Computed values

## clean GaAs(110) surface, N atom (bonded to 2 C and Hf; one of 2 alike) of intact adsorbed HfCp(NMe2)3, surface coverage 0.74 nm⁻²
r²SCAN ΔSCF on r²SCAN+rVV10 geometries results
remark: its lab check passed, but had no case like this
core-level N 1s binding energy (from the vacuum level of the adsorbate-free surface, calibrated to one measured line): 403.15 eV

## clean AlN(10-10) surface, surface N atom (bonded to 3 Al, and to Si of the adsorbate; 0.1 Å above the adsorbate-free surface's top heavy atom) beside reacted SiH3(NiPr2) (split into C6H16NSi (on Al and N) and H (on Al)), surface coverage 1.08 nm⁻²
r²SCAN ΔSCF on r²SCAN+rVV10 geometries results
remark: its lab check passed, but had no case like this; other products may be lower
core-level N 1s binding energy (from the vacuum level of the adsorbate-free surface, calibrated to one measured line): 402.18 eV
core-level N 1s binding-energy shift (relative to the substrate's own line): 1.07 eV
initial-state part of the N 1s shift (relative to the substrate's own line): 0.86 eV
final-state (screening) part of the N 1s shift (relative to the substrate's own line): 0.21 eV

## (111) surface of TiN with a full NH overlayer where the next nitrogen layer would lie, surface N atom (bonded to 3 Ti, and to Mg of the adsorbate; level with the adsorbate-free surface's top heavy atom) beside the adsorbed product of the step N-H* + MgCp2 → N-Mg(C5H5)* + CpH, surface coverage 1.08 nm⁻²
RPBE ΔSCF on r²SCAN+rVV10 geometries results
remark: its lab check passed, but had no case like this; an idealized termination; the product may have lower forms
core-level N 1s binding energy (from the Fermi level, calibrated to one measured line): 395.73 eV
core-level N 1s binding-energy shift (relative to the substrate's own line): -1.48 eV

## amorphous Ta2O5 with 4.7 OH per nm², N atom (in C8H19N2Ta; bonded to C and Ta) of the adsorbed product of the step O-H* + O-Ta(NtBu)(NEt2)2* → (O)2Ta(NtBu)(NEt2)* + HNEt2 (earlier: Ta(NtBu)(NEt2)3 binds at O-H and loses NEt2 as HNEt2), coverage 0.79 per nm²
HSE06 ΔSCF on r²SCAN+rVV10 geometries results
remark: its lab check passed, but had no case like this; one small patch, and a learned potential made the glass; the surface is metastable, as it has a lower form; the product may have lower forms
core-level N 1s binding energy (from the vacuum level of the adsorbate-free surface, calibrated to one measured line): 401.09 eV

## pristine Co(0001), N atom (bonded to C and N, and to Co of the surface) of intact adsorbed 1,2,4-triazole, surface coverage 1.19 nm⁻²
RPBE ΔSCF on r²SCAN+rVV10 geometries results
remark: its lab check passed, but had no case like this
core-level N 1s binding energy (from the Fermi level, calibrated to one measured line): 400.13 eV

## nitrided SiO$_2$ on the (0001) and (000-1) faces of 4H-SiC, N atom (bonded to 1 H at 1.02 Å and 3 Si at 1.87 to 1.94 Å; bonded to the added H; 1.0 Å into the 4H-SiC from the interface at the C face (000-1) of 4H-SiC) at interstitial H (charge +1; at the interface at the C face (000-1) of 4H-SiC) in a stack
HSE06 ΔSCF results
remark: atoms' shifts narrowly missed their lab check; one small model of the interface
core-level N 1s binding energy (from the valence band maximum of 4H-SiC, calibrated to one measured line): 398.77 eV

## O-precovered Ru(0001) (0.25 ML, hcp sites, 2×2), N atom (bonded to C and Mo) of intact adsorbed Mo(NtBu)2(NMe2)2, surface coverage 0.57 nm⁻²
RPBE ΔSCF on r²SCAN+rVV10 geometries results
remark: its lab check passed, but had no case like this
core-level N 1s binding energy (from the Fermi level, calibrated to one measured line): 397.14 eV

## clean Ge(100)-p(2×2) with buckled dimers, N atom (in C2H6N; bonded to 2 C, and to Ge of the surface) of the adsorbed product of the step Hf(NMe2)3* → Hf(NMe2)2* + NMe2* (earlier: Hf(NMe2)4 dissociates at its bond to NMe2), surface coverage 0.78 nm⁻²
HSE06 ΔSCF on r²SCAN+rVV10 geometries results
remark: its lab check passed, but had no case like this; the product may have lower forms
core-level N 1s binding energy (from the vacuum level of the adsorbate-free surface, calibrated to one measured line): 402.69 eV

## Pt(111) with a quarter monolayer of O adsorbed at fcc hollows in a (2×2) pattern, N atom (in C5H4N; bonded to 2 C, and to Pt of the surface) of reacted pyridine (split into C5H4N (on O and Pt) and H (on Pt)), surface coverage 0.94 nm⁻²
r²SCAN ΔSCF on r²SCAN+rVV10 geometries results
remark: its lab check passed, but had no case like this; other products may be lower
core-level N 1s binding energy (from the Fermi level, calibrated to one measured line): 398.70 eV

## OH-terminated α-cristobalite SiO$_2$(101) bearing 4.9 single Si–OH groups per square nanometer, N atom (in C2CoNO3; bonded to O and Co) of the adsorbed product of the step Co(CO)3(NO) → Co(CO)2(NO)* + CO, surface coverage 0.61 nm⁻²
r²SCAN ΔSCF on r²SCAN+rVV10 geometries results
remark: its lab check passed, but had no case like this; the product may have lower forms
core-level N 1s binding energy (from the vacuum level of the adsorbate-free surface, calibrated to one measured line): 407.14 eV

## hydroxylated monoclinic HfO2(-111), with 2.3 terminal OH and 2.3 bridging OH per nm², N atom (bonded to 2 C and Si, and to Hf of the surface) of intact adsorbed SiH3(NMe2), coverage 0.76 per nm²
PBEsol ΔSCF on r²SCAN+rVV10 geometries results
remark: its lab check passed, but had no case like this
core-level N 1s binding energy (from the vacuum level of the adsorbate-free surface, calibrated to one measured line): 403.43 eV

## (OH + H)/Si(100)-(2×1) (one pair per dimer, all OH on one side of the row), N atom (in a molecule with no bond to the surface; bonded to N and C; accepting an H bond from O) of intact adsorbed benzotriazole, surface coverage 0.85 nm⁻²
HSE06 ΔSCF on r²SCAN+rVV10 geometries results
remark: its lab check passed, but had no case like this; the surface is metastable, as it has a lower form; less sure, as electrons probably drifted into a level that the hole pulls down
core-level N 1s binding energy (from the vacuum level of the adsorbate-free surface, calibrated to one measured line): 405.02 eV

## OH- and NH-covered beta-phase Si$_3$N$_4$(0001) (6.0 and 6.0 per nm², respectively), N atom (in C12H33N4Zr; bonded to H, 2 C and Zr; donating an H bond to O) of reacted Zr(NEtMe)4 (turned into C12H33N4Zr (with H from the slab, on O)), surface coverage 0.67 nm⁻²
PBEsol ΔSCF on r²SCAN+rVV10 geometries results
remark: its lab check passed, but had no case like this; the surface is metastable, as it has a lower form; other products may be lower
core-level N 1s binding energy (from the vacuum level of the adsorbate-free surface, calibrated to one measured line): 405.49 eV
core-level N 1s binding-energy shift (relative to the substrate's own line): 2.58 eV

## (-111)-oriented monoclinic ZrO$_2$ after surface hydroxylation (4.5 × 10¹⁴ OH/cm² in bridging sites), N atom (bonded to 2 C and Hf; one of 2 alike) of intact adsorbed Hf(NEtMe)4, surface coverage 0.75 nm⁻²
HSE06 ΔSCF on r²SCAN+rVV10 geometries results
remark: its lab check passed, but had no case like this; at best metastable, as a reacted form is lower; a bond of the surface opens
core-level N 1s binding energy (from the vacuum level of the adsorbate-free surface, calibrated to one measured line): 401.81 eV

## Si$_{0.5}$Ge$_{0.5}$(100) with OH and H coadsorbed at the Si and Ge sites, respectively, of every dimer, on alternate sides of the row, N atom (in C8H25HfN4; bonded to 2 C and Hf; one of 3 alike) of reacted Hf(NMe2)4 (turned into C8H25HfN4 (with H from the slab, on O)), surface coverage 0.82 nm⁻²
PBEsol ΔSCF on r²SCAN+rVV10 geometries results
remark: its lab check passed, but had no case like this; one random arrangement of the alloy; other products may be lower
core-level N 1s binding energy (from the vacuum level of the adsorbate-free surface, calibrated to one measured line): 402.26 eV

## MIM structure with a monoclinic ZrO$_2$(010) dielectric, TiN(001) electrodes and 5.5 × 10¹⁴ cm⁻² of excess O, N atom (bonded to 5 Ti at 2.00 to 2.33 Å; 2.9 Å from the defect's centre; in the electrode's outer plane) at interstitial Cl (2.3 Å into the monoclinic ZrO2(010) from the electrode's outer plane) in a stack
PBEsol ΔSCF on r²SCAN geometries results
remark: atoms' shifts narrowly missed their lab check; one small model of the interface
core-level N 1s binding energy (from the Fermi level, calibrated to one measured line): 396.58 eV
core-level N 1s binding-energy shift (relative to the mean line inside the electrode without the defect): -0.82 eV
initial-state part of the N 1s shift (relative to the mean line inside the electrode without the defect): -0.74 eV
final-state (screening) part of the N 1s shift (relative to the mean line inside the electrode without the defect): -0.08 eV

## bare Al(111), N atom (bonded to 2 C and Hf, and to Al of the surface; one of 2 alike) of intact adsorbed Hf(NEtMe)4, coverage 0.69 per nm²
r²SCAN ΔSCF on r²SCAN+rVV10 geometries results
remark: its lab check passed, but had no case like this
core-level N 1s binding energy (from the Fermi level, calibrated to one measured line): 398.70 eV

## pristine Mo(110), N atom (bonded to 2 H and C, and to Mo of the surface) of intact adsorbed MeNH2, surface coverage 0.89 nm⁻²
r²SCAN ΔSCF on r²SCAN+rVV10 geometries results
remark: its lab check passed, but had no case like this
core-level N 1s binding energy (from the Fermi level, calibrated to one measured line): 400.02 eV

## pristine W(110), N atom (bonded to 2 C and Si) of intact adsorbed SiH3(NiPr2), surface coverage 0.88 nm⁻²
RPBE ΔSCF on r²SCAN+rVV10 geometries results
remark: its lab check passed, but had no case like this; partly dissociated, with a bond stretched by over 18%; at best metastable, as a reacted form is lower
core-level N 1s binding energy (from the Fermi level, calibrated to one measured line): 398.06 eV

## pristine Ir(111), N atom (in C2H6N; bonded to 2 C, and to Ir of the surface) of the adsorbed product of the step Ti(NMe2)3* → Ti(NMe2)2* + NMe2* (earlier: Ti(NMe2)4 dissociates at its bond to NMe2), surface coverage 0.98 nm⁻²
RPBE ΔSCF on r²SCAN+rVV10 geometries results
remark: its lab check passed, but had no case like this; the product may have lower forms
core-level N 1s binding energy (from the Fermi level, calibrated to one measured line): 397.44 eV

## orthorhombic Hf$_{0.5}$Zr$_{0.5}$O$_2$ capacitor with TiN(111) electrodes and an excess of 5.6 oxygen atoms per nm², N atom (bonded to 3 Ti at 2.07 to 2.24 Å and 2 Hf at 2.09 to 2.23 Å; 0.0 Å from the defect's centre; 1.5 Å outside the electrode's outer plane that the polarization points towards) at an O vacancy (1.5 Å outside the electrode's outer plane that the polarization points towards) in a stack
LAK ΔSCF on r²SCAN geometries results
remark: atoms' shifts narrowly missed their lab check; one small model of the interface; the oxide has a head-to-head domain wall; includes a wider rearrangement of the stack; atoms move off their sites
core-level N 1s binding energy (from the Fermi level, calibrated to one measured line): 397.13 eV
core-level N 1s binding-energy shift (relative to the mean line inside the electrode without the defect): 0.23 eV

## bare hexagonal La$_2$O$_3$(0001) surface, N atom (bonded to H and 2 Si, and to La of the surface) of intact adsorbed SiMe3(NHSiMe3), surface coverage 0.83 nm⁻²
HSE06 ΔSCF on r²SCAN+rVV10 geometries results
remark: its lab check passed, but had no case like this; a little less sure, as it converged slowly
core-level N 1s binding energy (from the vacuum level of the adsorbate-free surface, calibrated to one measured line): 402.76 eV

## clean GaN(10-10) surface, surface N atom (bonded to 3 Ga, and to C of the adsorbate; level with the adsorbate-free surface's top heavy atom) beside intact adsorbed C2H4, surface coverage 1.01 nm⁻²
r²SCAN ΔSCF on r²SCAN+rVV10 geometries results
remark: its lab check passed, but had no case like this
core-level N 1s binding energy (from the vacuum level of the adsorbate-free surface, calibrated to one measured line): 401.99 eV
core-level N 1s binding-energy shift (relative to the substrate's own line): 0.20 eV
initial-state part of the N 1s shift (relative to the substrate's own line): -0.26 eV
final-state (screening) part of the N 1s shift (relative to the substrate's own line): 0.46 eV

## pristine Cu(111), N atom (bonded to 3 C, and to Cu of the surface) of intact adsorbed (3-dimethylaminopropyl)dimethylindium, surface coverage 1.14 nm⁻²
RPBE ΔSCF on r²SCAN+rVV10 geometries results
remark: its lab check passed, but had no case like this; partly dissociated, with a bond stretched by over 18%; at best metastable, as a reacted form is lower
core-level N 1s binding energy (from the Fermi level, calibrated to one measured line): 399.58 eV